## Li₆MoN₄ (lithium molybdenum nitride) (space group P4₂/nmc)
r2SCAN results
u_rms of Li along c at 298 K: 0.100 angstrom
√⟨u_⊥c²⟩ of Li at 298 K: 0.099 angstrom
u_rms of Mo along c at 298 K: 0.057 angstrom
√⟨u_⊥c²⟩ of Mo at 298 K: 0.055 angstrom
u_rms of N along c at 298 K: 0.076 angstrom
√⟨u_⊥c²⟩ of N at 298 K: 0.074 angstrom

## Co2 F2 O3 Se1 (space group Pnma)
r2SCAN+U and HSE06 results
highest LO frequency of the IR-active modes: 816 cm^-1

## anti-PbCl2-type Rb₂S, at 300 K
r2SCAN+rVV10 results
κ_lat: 0.69 W/m-K
phonon thermal conductivity of the isotopically pure crystal: 0.69 W/m-K
lattice thermal conductivity κL for 100 nm grains: 0.61 W/m-K
lattice thermal diffusivity: 0.58 mm²/s
CV/V: 1.19 MJ/(m³ K)
heat-capacity-weighted anharmonic linewidth (% of frequency): 5.5

## F7 Ge1 Y1 (space group P2₁/c)
r2SCAN results
remark: without LO-TO splitting
highest Γ-point phonon frequency: 695 cm^-1

## Cd1 Cu2 Ge1 S3 Se1 (space group Cm)
HSE06 + SOC results
intrinsic conductivity normalised by the relaxation time τ at 900 K: 0.0011 ×10¹⁸ per Ω m s

## PbO₂ (lead oxide) (space group I4₁/amd)
r2SCAN results
remark: may be too low, without LO-TO splitting
phonon cut-off frequency ν_max: 646 cm^-1

## alpha-Hf₂O(PO₄)₂
r2SCAN results
ε(0): 8.9

## pyrochlore Mn₂In₂O₇
r2SCAN+U results
one-dimensional rms displacement of Mn atoms at 298 K: 0.053 angstrom
one-dimensional rms displacement of In atoms at 298 K: 0.076 angstrom
one-dimensional rms displacement of O atoms at 298 K: 0.075 angstrom

## ordered K₁.₅Na₀.₅CrO₄ (space group C2/c)
r2SCAN results
mean on-site force constant Φii of K: 38 N/m
mean on-site force constant Φii of Na: 58 N/m
mean on-site force constant Φii of Cr: 1024 N/m
mean on-site force constant Φii of O: 261 N/m

## CuMnO₃ (copper manganese oxide) (space group P1̄), at 300 K
r2SCAN+U results
κ_lat: 15 W/m-K
phonon thermal conductivity of the isotopically pure crystal: 15 W/m-K
lattice thermal conductivity κL for 100 nm grains: 8.4 W/m-K
lattice thermal diffusivity: 4.6 mm²/s
CV/V: 3.16 MJ/(m³ K)
heat-capacity-weighted anharmonic linewidth (% of frequency): 1.1

## Cu2 In2 S6 Si1 (space group Cc), electrons in the conduction band
HSE06 + SOC results
thermopower at 600 K for a doping level of 1e+18 cm⁻³: -407 μV K⁻¹
thermopower at 600 K for a doping level of 1e+19 cm⁻³: -217 μV K⁻¹
thermopower at 600 K for a doping level of 1e+20 cm⁻³: -75 μV K⁻¹

## Cs2TlFeF6 (space group Fm-3m)
r2SCAN+U results
one-dimensional rms displacement of Cs atoms at 298 K: 0.154 angstrom
one-dimensional rms displacement of Tl atoms at 298 K: 0.122 angstrom
one-dimensional rms displacement of Fe atoms at 298 K: 0.102 angstrom
one-dimensional rms displacement of F atoms at 298 K: 0.230 angstrom

## Pb2Te3 (space group C2/c)
r2SCAN + SOC results
remark: The undoped crystal's own electrons and holes change the coefficient by 10 μV/K or more up to 10¹⁸ per cm³ at 300 K, up to 10¹⁹ at 600 K and up to 10²⁰ at 900 K, and the second set's often at heavier doping and lower temperature too. Those values hang on the gap, and on giving electrons and holes the same relaxation time. r2SCAN usually makes a gap too narrow. HSE06 gives these bands a gap of 0.42 eV
intrinsic carrier density at 300 K: 7.7e+16 per cm³
intrinsic carrier density at 600 K: 4.6e+18 per cm³
intrinsic carrier density at 900 K: 2.6e+19 per cm³

## wurtzite InP, p-type carriers
PBEsol on HSE06 bands + SOC results
high-energy cut-off of the phonon spectrum: 42 meV

## Ge1 P2 S6 (space group R3)
r2SCAN+rVV10 results
average phonon frequency of the Ge atoms: 155 cm^-1
average phonon frequency of the P atoms: 402 cm^-1
average phonon frequency of the S atoms: 247 cm^-1

## Al2 Cu2 S1 Se3 (space group C2)
r2SCAN results
strongest infrared line wavenumber: 412 cm^-1
intensity of the strongest IR band: 612 km/mol
total infrared intensity: 2167 km/mol
highest LO frequency of the IR-active modes: 448 cm^-1

## Ga₂Te₃ (gallium telluride) (space group I4₁md)
r2SCAN+rVV10 results
calculated E_gap: 1.21 eV
lab value: Ga2Te3 (sphalerite type, F-43m): band gap = 1.1 eV

## ordered Mg₀.₅Zn₀.₅Se (space group Pmn2₁)
r2SCAN+rVV10 and r2SCAN results
Fröhlich α (electrons): 0.540
electron polaron binding energy: 19 meV
electron polaron mass: 0.19 m₀
Fröhlich polaron coupling constant for holes: 1.25
E_bind of the hole polaron: 46 meV
effective longitudinal optical phonon frequency: 36 meV

## CsHoS₂ (cesium holmium sulfide) (space group P6₃/mmc)
r2SCAN+rVV10 results
remark: without LO-TO splitting
highest Γ-point phonon frequency: 292 cm^-1

## GaAlN2 (space group I-42d)
r2SCAN results
remark: signs depend on the cell's orientation
piezoelectric constant d14: 2.5 pC/N
piezoelectric constant d36: 2.4 pC/N

## I1 S1 Sm1 (space group R3̄m)
r2SCAN and r2SCAN+rVV10 results
high-frequency dielectric constant ε∞: 4.90
ε0 − ε∞: 4.14
refr. index: 2.21
optical anisotropy Δn: 0.164
reflectance in the transparent region below the gap: 0.143
electronic polarisability: 13.2 Å³ per formula unit

## CsZn2HP2O8 (space group Cmce), holes
r2SCAN + SOC results
remark: The holes are so heavy that they may hop rather than move in bands, which the calculation assumes
thermopower at 900 K for a doping level of 1e+18 cm⁻³: 830 μV K⁻¹
thermopower at 900 K for a doping level of 1e+19 cm⁻³: 631 μV K⁻¹
thermopower at 900 K for a doping level of 1e+20 cm⁻³: 433 μV K⁻¹
thermopower at 900 K for a doping level of 1e+21 cm⁻³: 234 μV K⁻¹

## rhombohedral NdAlO₃, at 600 K
r2SCAN results
κ_lat: 4.4 W/m-K
phonon thermal conductivity of the isotopically pure crystal: 4.4 W/m-K
lattice thermal conductivity κL for 100 nm grains: 4.0 W/m-K
lattice thermal diffusivity: 1.2 mm²/s
CV/V: 3.58 MJ/(m³ K)
heat-capacity-weighted anharmonic linewidth (% of frequency): 5.1

## Al3 As2 Cu1 Se2 (space group P4̄m2)
r2SCAN results
u_rms of Se along c at 298 K: 0.093 angstrom
√⟨u_⊥c²⟩ of Se at 298 K: 0.095 angstrom